DFT results

1. PtTe2(0001) on a RbTbS2(0001) substrate: r2SCAN+rVV10 shortest nearest-neighbour distance across the interface 3.80 Å, interfacial dipole energy 2.60 eV
2. LaSn3(110) on an IrP3(110) substrate: r2SCAN+rVV10 shortest nearest-neighbour distance across the interface 2.58 Å, interfacial dipole energy -1.03 eV
3. MoP(10-11) on an InF3(0001) substrate: r2SCAN+rVV10 shortest nearest-neighbour distance across the interface 2.19 Å, interfacial dipole energy -0.99 eV
4. RhTe(10-10) on a CdTe(110) substrate: r2SCAN+rVV10 shortest nearest-neighbour distance across the interface 3.04 Å, interfacial dipole energy 0.15 eV
5. Fm-3m ZrN(100) on Pnma GeS(100): r2SCAN+rVV10 shortest nearest-neighbour distance across the interface 2.75 Å, interfacial dipole energy -1.61 eV
6. Ta(110) on an AlAs(110) substrate: r2SCAN+rVV10 shortest nearest-neighbour distance across the interface 2.61 Å, interfacial dipole energy 0.48 eV
7. AuSn4(001) on a TiO2(110) [P4_2/mnm] substrate: r2SCAN+rVV10 shortest nearest-neighbour distance across the interface 2.18 Å, interfacial dipole energy -0.84 eV
8. P63/mmc TaS2(0001) on P-4m2 Si3Ge(110) [diamond structure (100)]: r2SCAN+rVV10 shortest nearest-neighbour distance across the interface 2.14 Å, interfacial dipole energy 1.61 eV
9. I-4 Ti3Ge(110) on P2/c ScNbO4(010): r2SCAN+rVV10 shortest nearest-neighbour distance across the interface 1.88 Å, interfacial dipole energy 0.01 eV
10. LaMg2(100) on a RuSe2(100) substrate: r2SCAN+rVV10 shortest nearest-neighbour distance across the interface 2.58 Å, interfacial dipole energy -1.60 eV
11. NbRh3(110) on a TiS3(10-1) substrate: r2SCAN+rVV10 shortest nearest-neighbour distance across the interface 2.34 Å, interfacial dipole energy -0.78 eV
12. TiRe(110) on a MgS(100) substrate: r2SCAN+rVV10 shortest nearest-neighbour distance across the interface 2.49 Å, interfacial dipole energy 2.19 eV
13. RuAl(111) on an YOF(0001) substrate: r2SCAN+rVV10 shortest nearest-neighbour distance across the interface 2.49 Å, interfacial dipole energy 0.70 eV
14. TaC(100) on an ErAuSn(100) substrate: r2SCAN+rVV10 shortest nearest-neighbour distance across the interface 2.19 Å, interfacial dipole energy -0.28 eV
15. P63/mmc Ti2AlN(10-10) on Pnma GaO2H(100): r2SCAN+rVV10 shortest nearest-neighbour distance across the interface 1.89 Å, interfacial dipole energy 0.41 eV
16. MnAl(001) on a PtGeSe(010) substrate: r2SCAN+rVV10 shortest nearest-neighbour distance across the interface 2.39 Å